Calculated properties

When the reaction MoO2Cl2(g) + 5 SiH2I2(g) → MoSi2(s) + SiCl2(g) + 2 SiO(g) + 5 H2(g) + 5 I2(g) is calculated with r2SCAN+rVV10//rev-vdW-DF2 (remark: this method missed its lab check, putting depositions too far uphill), the electronic reaction energy is 9.57 eV, the reaction free energy with each gas at 1 bar (200 °C) is 5.43 eV, the reaction free energy with each gas at 1 bar (300 °C) is 4.65 eV and the reaction free energy with each gas at 1 bar (400 °C) is 3.86 eV.

When PtCl₂(CO)₂(g) + 4 SiH₃Cl(g) → PtSi(s) + 3 SiCl₂(g) + 2 CO(g) + 6 H₂(g) is calculated with rev-vdW-DF2 (remark: this method missed its lab check, putting depositions too far uphill), the electronic reaction energy is 2.06 eV, the reaction free energy with each gas at 1 bar (200 °C) is -1.99 eV, the reaction free energy with each gas at 1 bar (300 °C) is -2.74 eV and the reaction free energy with each gas at 1 bar (400 °C) is -3.50 eV.

When the reaction Ta(CH3)3Cl2(g) + 5 SiH2I2(g) → TaSi2(s) + 5/2 SiI4(g) + 1/2 SiCl2(g) + 3 H2(g) + 3 CH4(g) + HCl(g) is calculated with optB88-vdW//rev-vdW-DF2 (remark: this method missed its lab check, putting depositions too far uphill), the electronic reaction energy is -2.13 eV, the reaction free energy with each gas at 1 bar (200 °C) is -3.59 eV, the reaction free energy with each gas at 1 bar (300 °C) is -3.91 eV and the reaction free energy with each gas at 1 bar (400 °C) is -4.23 eV.

We ran r2SCAN+rVV10//rev-vdW-DF2 on Mo(PF₃)₆(g) + 6 H₂O₂(g) → Mo(s) + 6 POF₃(g) + 6 H₂O(g) (remark: this method missed its lab check, putting depositions too far uphill) and found that its electronic reaction energy is -21.28 eV, its reaction free energy with each gas at 1 bar (200 °C) is -24.76 eV, its reaction free energy with each gas at 1 bar (300 °C) is -25.43 eV and its reaction free energy with each gas at 1 bar (400 °C) is -26.07 eV.

When the reaction Ru(C2H5)Cp(CO)2(g) + 7 HCOOH(g) → Ru(s) + 16 CO(g) + 12 H2(g) is calculated with optB88-vdW//rev-vdW-DF2 (remark: this method missed its lab check, putting depositions too far uphill), the electronic reaction energy is 17.82 eV, the reaction free energy with each gas at 1 bar (200 °C) is 1.43 eV, the reaction free energy with each gas at 1 bar (300 °C) is -1.33 eV and the reaction free energy with each gas at 1 bar (400 °C) is -4.09 eV.

When the reaction 4 Al(C2H5)3(g) + TiCl4(g) → Ti(s) + 4 Al(C2H5)2Cl(g) + 4 C2H4(g) + 2 H2(g) is calculated with optB88-vdW//rev-vdW-DF2 (remark: this method missed its lab check, putting depositions too far uphill), the electronic reaction energy is 3.53 eV, the reaction free energy with each gas at 1 bar (200 °C) is -0.28 eV, the reaction free energy with each gas at 1 bar (300 °C) is -0.97 eV and the reaction free energy with each gas at 1 bar (400 °C) is -1.64 eV.

When the reaction Rh(acac)3(g) → Rh(s) + 27/4 C(s) + 3 CO2(g) + 21/4 CH4(g) (acac: acetylacetonate) is calculated with rev-vdW-DF2 (remark: this method missed its lab check, putting depositions too far uphill), the electronic reaction energy is -4.12 eV, the reaction free energy with each gas at 1 bar (200 °C) is -9.22 eV, the reaction free energy with each gas at 1 bar (300 °C) is -10.18 eV and the reaction free energy with each gas at 1 bar (400 °C) is -11.11 eV.

When the reaction Ir(cod)Cp(g) + 5/4 CH3CH2OH(g) → Ir(s) + 13/8 cod(g) + 5/4 CH3CHO(g) (cod: 1,5-cyclooctadiene) is calculated with r2SCAN+rVV10//rev-vdW-DF2 (remark: this method missed its lab check, putting depositions too far uphill), the electronic reaction energy is 0.20 eV, the reaction free energy with each gas at 1 bar (200 °C) is -0.48 eV, the reaction free energy with each gas at 1 bar (300 °C) is -0.61 eV and the reaction free energy with each gas at 1 bar (400 °C) is -0.74 eV.